Simulation summary

Within DD-r²SCANH, a neutral rubidium monovacancy (V_Rb) (10-fold site) in tetragonal CoO₂Rb₅Te in P4/mmm (36-atom cell) is found to have a total spin magnetic moment of the cell of 9 μ_B.
Within LC-ωPBE, a hafnium substitutional on calcium (Hf_Ca) (site 1 of 3) in monoclinic Ca₆OSi₂ in P2₁/c (1 in 24) is found to have a total spin magnetic moment of the cell of 2 μ_B and a largest local magnetic moment (spin contribution) of 0.376 μ_B.
Within mTASK, an antimony substitutional on selenium (Sb_Se) (5-fold site) in monoclinic Fe₂KRbSe₄ in C2 (1 in 16) is found to have a total spin magnetic moment of the cell of 1 μ_B and a largest local magnetic moment (spin contribution) of 3.732 μ_B.
Mn substituting for Ti in Cr2TiTa2C5 in R3m (1 in 4) was studied in PBEsol (remark: not the ground state; doubtful: two programs disagree under PBEsol), where its total spin magnetic moment of the cell equals 7.878 μ_B.
A rhodium substitutional on copper (Rh_Cu) in β-CCuNS in P6₃mc (25% Rh) was studied in r²SCAN (remark: doubtful), where its total spin magnetic moment of the cell equals 0.406 μ_B and its largest local magnetic moment (spin contribution) equals 0.296 μ_B.
A neutral V vacancy in ScVO4 in P2/c (48-atom cell) was studied in mBEEF, where its total spin magnetic moment of the cell equals 5 μ_B and its largest local magnetic moment (spin contribution) equals 1.174 μ_B.
Within r²SCAN, a neutral fluorine monovacancy (V_F) in cubic F₆GaY in Fm3̄m (32-atom cell) is found to have a total spin magnetic moment of the cell of 1 μ_B and a largest local magnetic moment (spin contribution) of 0.158 μ_B.
A neutral chlorine-on-bromine antisite defect (Cl_Br) in tetragonal Br₄Cl₂Cs₂Ru in I4/mmm (36-atom cell) was studied in HSE06, where its total spin magnetic moment of the cell equals 8 μ_B and its largest local magnetic moment (spin contribution) equals 1.456 μ_B.
A neutral antimony monovacancy (V_Sb) (site 1 of 2) in monoclinic Al₃As₂Sb in Pm (48-atom cell) was studied in r²SCAN+D4, where its total spin magnetic moment of the cell equals 1 μ_B and its largest local magnetic moment (spin contribution) equals 0.128 μ_B.
Within r²SCAN, Pb substituting for Ga in NiGa2O4 in I41/amd (1 in 8) is found to have a total spin magnetic moment of the cell of 7.209 μ_B.
Within r²SCAN, neutral interstitial gadolinium (Gdᵢ) in rhombohedral CsGdS₂ in R3̄m (28-atom cell) is found to have a total spin magnetic moment of the cell of 59 μ_B and a largest local magnetic moment (spin contribution) of 7.671 μ_B.
A bismuth substitutional on tellurium (Bi_Te) in triclinic Ag₂S₃SnTeZn in P1 (1 in 5) was studied in PBEsol (remark: doubtful: the moment doesn't fit the electron count, so bands are partly filled on this k-mesh), where its total spin magnetic moment of the cell equals 0.750 μ_B and its largest local magnetic moment (spin contribution) equals 0.158 μ_B.
Within vdW-DF-cx, a boron substitutional on oxygen (B_O) in cubic MgO₂ (12.5% B) is found to have a total spin magnetic moment of the cell of 1 μ_B and a largest local magnetic moment (spin contribution) of 0.408 μ_B.
Within PBEsol, a gallium substitutional on tin (Ga_Sn) in orthorhombic As₂Rb₂Sn in Ibam (10% Ga) (remark: doubtful: the moment doesn't fit the electron count, so bands are partly filled on this k-mesh) is found to have a total spin magnetic moment of the cell of 0.713 μ_B and a largest local magnetic moment (spin contribution) of 0.069 μ_B.
An indium substitutional on zinc (In_Zn) in monoclinic Cl₄SrZn in C2/c (1 in 4) was studied in r²SCAN, where its total spin magnetic moment of the cell equals 1 μ_B and its largest local magnetic moment (spin contribution) equals 0.289 μ_B.
An iron substitutional on manganese (Fe_Mn) in tetragonal F₇K₂Mn₂Rb in I4/mmm (1 in 4) was studied in r²SCAN+rVV10 (remark: not the ground state), where its total spin magnetic moment of the cell equals 19 μ_B and its largest local magnetic moment (spin contribution) equals 4.396 μ_B.
A vanadium substitutional on zinc in ilmenite O₃SnZn (25% V) was studied in r²SCAN+D3(BJ), where its total spin magnetic moment of the cell equals 2.906 μ_B and its largest local magnetic moment (spin contribution) equals 2.289 μ_B.
Within BEEF-vdW, a manganese substitutional on vanadium (Mn_V) in hexagonal N₄NbTa₂V in P6̄m2 (1 in 4) (remark: doubtful) is found to have a total spin magnetic moment of the cell of 1.975 μ_B.
A neutral silver monovacancy (V_Ag) in hexagonal AgCa₂P₃Zn₂ in P6₃/mmc (48-atom cell) was studied in r²SCAN+rVV10 (remark: doubtful), where its total spin magnetic moment of the cell equals 0.250 μ_B and its largest local magnetic moment (spin contribution) equals 0.041 μ_B.
A manganese substitutional on osmium (Mn_Os) (site 2 of 2) in orthorhombic OsSi₂ in Cmce (1 in 8) was studied in PBEsol, where its total spin magnetic moment of the cell equals 1 μ_B and its largest local magnetic moment (spin contribution) equals 1.063 μ_B.
Within rMS-RPBEl, S substituting for Br in LiBrF4 in I-4 (25% S) is found to have a total spin magnetic moment of the cell of 1 μ_B and a largest local magnetic moment (spin contribution) of 0.423 μ_B.
Within r²SCAN+rVV10, a copper substitutional on zinc (Cu_Zn) (site 1 of 3) in monoclinic MgSSeZn in Cm (1 in 9) is found to have a total spin magnetic moment of the cell of 1 μ_B and a largest local magnetic moment (spin contribution) of 0.353 μ_B.
Within r²SCAN, a phosphorus substitutional on lead (P_Pb) (site 1 of 2) in orthorhombic O₄Pb₃ in Pbam (1 in 12) (remark: doubtful) is found to have a total spin magnetic moment of the cell of 0.333 μ_B and a largest local magnetic moment (spin contribution) of 0.062 μ_B.
Within r²SCAN, a neutral arsenic monovacancy (V_As) (next to 3 Al and 1 In) in monoclinic Al₅As₆In in C2 (48-atom cell) is found to have a total spin magnetic moment of the cell of 1 μ_B and a largest local magnetic moment (spin contribution) of 0.101 μ_B.
A copper substitutional on zinc (Cu_Zn) (site 5 of 6) in trigonal Cd₂S₅Te₃Zn₆ in P3m1 (1 in 18) was studied in BEEF-vdW (remark: doubtful), where its total spin magnetic moment of the cell equals 0.223 μ_B and its largest local magnetic moment (spin contribution) equals 0.037 μ_B.
Within r²SCAN, a neutral aluminum-on-cobalt antisite defect (Al_Co) (next to 4 Al, 4 Co, 2 Ni and 2 Rh) in orthorhombic Al₃Co₆Ni₂Rh in Fmmm (36-atom cell) is found to have a total spin magnetic moment of the cell of 32.81 μ_B and a largest local magnetic moment (spin contribution) of 1.966 μ_B.
A neutral Cl vacancy (site 2 of 2) in CsScTl2Cl6 in R3 (30-atom cell) was studied in PBEsol, where its total spin magnetic moment of the cell equals 1 μ_B and its largest local magnetic moment (spin contribution) equals 0.226 μ_B.
Within r²SCAN, a scandium substitutional on gadolinium (Sc_Gd) in zircon-type GdO₄V (1 in 6) is found to have a total spin magnetic moment of the cell of 35 μ_B and a largest local magnetic moment (spin contribution) of 6.876 μ_B.
Within PBEsol, Ga substituting for Hg in Mg2HgZnTe4 in P-4m2 (1 in 4) (remark: doubtful) is found to have a total spin magnetic moment of the cell of 0.248 μ_B and a largest local magnetic moment (spin contribution) of 0.048 μ_B.
Within r²SCAN+rVV10, an arsenic substitutional on sulfur (As_S) (site 1 of 4) in monoclinic CrCsP₂S₇ in C2 (1 in 28) (remark: doubtful: the run may have ended in a false, metastable or unconverged electronic or spin state) is found to have a total spin magnetic moment of the cell of 13 μ_B.
Within r²SCAN+rVV10, a tantalum substitutional on magnesium (Ta_Mg) in ilmenite MgO₃Ti (1 in 14) is found to have a total spin magnetic moment of the cell of 3 μ_B and a largest local magnetic moment (spin contribution) of 0.401 μ_B.
A neutral gallium-on-phosphorus antisite defect (Ga_P) in tetragonal Al₄AsGaP₄ in I4̄ (40-atom cell) was studied in WC, where its total spin magnetic moment of the cell equals 2 μ_B and its largest local magnetic moment (spin contribution) equals 0.243 μ_B.